First-principles data

Formula & Symmetry & System & Theory & Surface energy [J/m²] \\
\hline
Ga3AsSb2 & Cmc21 & (110) surface, 12.4 Å film & PBEsol & 0.5 \\